According to B2GP-PLYP-D3(BJ)//ωB97X-D3(BJ), gaseous ZrCpH2 (name: (cyclopentadienyl)dihydridozirconium) (remark: not checked against measurements) has a vertical ionization energy of 6.57 eV, an adiabatic ionization energy of 6.26 eV, a vertical electron affinity of 0.37 eV, an adiabatic electron affinity of 0.60 eV and an anion vertical detachment energy of 0.71 eV.